DFT results

compound & symmetry & functional & result \\
\hline
monoclinic Cs₂NH₅ & Cm & r²SCAN shifted to the HSE06 gap & refractive index n for 589 nm light polarised at 34° to the c axis 1.66; n_b(589 nm) 1.67; principal refractive index at 589 nm (40° from a) 1.68 \\
orthorhombic BiSeBr & Pnma & r²SCAN+rVV10 & electron effective mass along b 0.24 m₀; electron effective mass m_e* along the c direction 0.45 m₀; electron effective mass along the a axis 0.59 m₀ \\